First-principles data

Crystal & Symmetry & Functional & Result \\
\hline
Ni2AlSi & P21 & DFT (r2SCAN) & theoretical energy band gap 0.00 eV \\
SmAsSe & P4/nmm & DFT (r2SCAN) & density 7.22 g cm⁻³ \\
YScCu2Ge2 & P-3m1 & DFT (r2SCAN) & CIE 1976 lightness 75; a* coordinate in CIELAB color space 2; CIELAB b* (+ yellow, − blue) 10; CIELAB chroma C* 11 \\
EuInBr3 & Cmcm & r2SCAN+rVV10 & enthalpy of formation -1.66 eV atom⁻¹ \\
Mg5Ag2Ga2 & C2/m & DFT (r2SCAN) & Im ε_inter at ħω = 3 eV 9.9; Im ε_inter at ħω = 5 eV 1.9 \\
SrCa2MgBr8 & P2/m & r2SCAN+rVV10 shifted to the HSE06 gap & direct optical absorption onset E_onset at 1 μm⁻¹ 5.43 eV; theoretical optical absorption onset relative to E_g 0.12 eV; direct optical absorption onset E_onset at 10 μm⁻¹ 6.25 eV; direct contribution to the absorption coefficient at 589 nm 0.00 per μm; ideal solar cell efficiency η (thickness L = 0.5 μm, direct absorption) 0.0 % \\
HfZrRh2Bi2 & Pm & DFT (r2SCAN) & average Bader charge of Hf 1.67 e; average Bader charge of Zr 1.61 e; average Bader charge of Rh -1.35 e; average Bader charge of Bi -0.29 e \\
K5NaO3 & C2/m & DFT (r2SCAN) & average volume of potassium atoms by Bader partitioning 23.8 Å³; average volume of sodium atoms by Bader partitioning 12.2 Å³; average volume of oxygen atoms by Bader partitioning 25.5 Å³ \\